First-principles data

According to r2SCAN+rVV10, C18H10CuN4O4 in P-1 has a theoretical Eg (monolayer) of 1.62 eV.
According to r2SCAN+rVV10, Bi2OS2 in #129 has a layer thickness between outermost atomic planes of 10.90 Å, a lattice strain on going from bulk to free-standing monolayer of -0.3 %, a layer-to-layer distance in the crystal of 13.91 Å and a shortest interlayer contact of 3.35 Å.
At the r2SCAN+U level, O7Sc3W(001) surface in #20 (top layer a half layer of Sc2O3, then 2 O, from the bulk band edges) shows an E_vac − E_CBM of 2.98 eV.
According to r2SCAN with HSE06 band edges, an O_i center in BaO3Zn2 in #71 (remark: further charges may be stable) has a (0/2-) level relative to the valence band maximum of 1.79 eV and a (0/2-) level's depth below the conduction band minimum of 1.36 eV.